First-principles data

Within PBE+D3(BJ), a free-standing 2D crystal of SSeW (P-3m1) (layer number N = 1) (remark: doubtful) is found to have a conduction band minimum below the vacuum level of 4.0 eV.